Ti6MoRu (space group No. 139), 99Ru Mössbauer spectrum by r²SCAN -> isomer shift against Ru metal (Ru) 0.13 mm/s, quadrupole coupling (Ru) 0.12 mm/s, field gradient Vzz (Ru) 1.53 ×10²¹ V/m², field gradient's asymmetry (Ru) 0.00
MnRuIr2 (space group No. 139) by r²SCAN -> states at the Fermi level per eV per atom of its element (Mn 3d) 0.49, states at the Fermi level per eV per atom of its element (Ru 4d) 0.92, states at the Fermi level per eV per atom of its element (Ir 5d) 0.72